Computed values

PET-OMat-S (machine-learned potential) gives the (010) surface of Zr3WRu2Si3 [Amm2] (17.8 Å film) a surface energy γ of 2.26 J/m². PBE gives an In2ScLa3(10-10) slab [P-3m1, no. 164] (4.8 Å thick film) a surface energy γ of 0.88 J/m².